[Ga(C4H2O4)(H2O)4]+ in aqueous media, octahedral, singlet, ligand bound by 2 carboxyl O; ligand, in any protonation state: maleate by ωB97M-V/SMD//B3LYP-D4 with no outer waters => Wiberg bond index between Ga and the carboxyl O of the ligand 0.50, lowest Ga–OH2 Wiberg bond index 0.36, highest Wiberg bond index (WBI) between Ga and a coordinated water molecule 0.37